Calculated properties

formula & symmetry & system & theory & remark & result \\
\hline
Lu4InN3 & P63/mmc & (0001) surface plane & r²SCAN & on the Lu side of (0001), nearest to Lu & barrier to splitting gaseous H2 in r2SCAN 0.197 eV; transition-state energy for splitting H2 in r2SCAN 0.20 eV \\
Nb3W5 & R3m & (11-20) surface & the study of a molecule's splitting in DFT (r2SCAN, on a path from the gas that only a learned potential relaxed) & on (11−20) & barrier to splitting gaseous H2 in r2SCAN 0 eV \\
zinc-blende GaAs & F-43m & (110) surface plane & r²SCAN & on (110), next to As and Ga & barrier to splitting gaseous H2 in r2SCAN 0.905 eV; energy of H2's fragments side by side in r2SCAN -0.10 eV; transition-state energy for splitting H2 in r2SCAN 0.90 eV \\
TiSnO4 & Cmmm & (100) surface plane & r²SCAN & on (100), with the saddle 0.04 eV below the gas & barrier to splitting gaseous H2 in r2SCAN 0 eV \\
InWO4 & P-3m1 & (0001) surface & r²SCAN & on (0001), next to O and W & barrier to splitting gaseous H2 in r2SCAN 1.502 eV; barrier to splitting adsorbed H2 in r2SCAN 1.56 eV; transition-state energy for splitting H2 in r2SCAN 1.50 eV; energy of H2's fragments side by side in r2SCAN 0.48 eV \\
CuIn3Sb2Te2 & P-4m2 & (114) surface plane & r²SCAN & on (114), next to In and Te & barrier to splitting gaseous H2 in r2SCAN 1.193 eV; transition-state energy for splitting H2 in r2SCAN 1.19 eV; energy of H2's fragments side by side in r2SCAN 0.70 eV \\
Ti4CoN2 & Cmcm & (130) surface & r²SCAN & on (130), with the saddle 0.35 eV below the gas & barrier to splitting gaseous H2 in r2SCAN 0 eV \\
CaNbO3 & Pnma & (101) surface & the study of a molecule's splitting in DFT (r2SCAN, on a path from the gas that only a learned potential relaxed) & on (101) & barrier to splitting gaseous H2 in r2SCAN 0 eV \\
imiterite Ag2HgS2 & - & (011) surface plane & r²SCAN & on (011), next to Ag and S & barrier to splitting gaseous H2 in r2SCAN 1.009 eV; energy of H2's fragments side by side in r2SCAN 0.97 eV; transition-state energy for splitting H2 in r2SCAN 1.01 eV \\
Cs2Pd2Hg & R-3m & (0001) surface plane & r²SCAN & on (0001), next to Cs and Pd & barrier to splitting gaseous H2 in r2SCAN 0.574 eV; energy of H2's fragments side by side in r2SCAN 0.38 eV; transition-state energy for splitting H2 in r2SCAN 0.57 eV \\
YMg4Ga2 & P42/mnm & (211) surface plane & r²SCAN & on (211), next to Ga and Y & barrier to splitting gaseous H2 in r2SCAN 0.082 eV; barrier to splitting adsorbed H2 in r2SCAN 0.29 eV; transition-state energy for splitting H2 in r2SCAN 0.08 eV \\
HfZr4N & C2/c & (100) surface plane & the study of a molecule's splitting in DFT (r2SCAN, on a path from the gas that only a learned potential relaxed) & on (100) & barrier to splitting gaseous H2 in r2SCAN 0 eV \\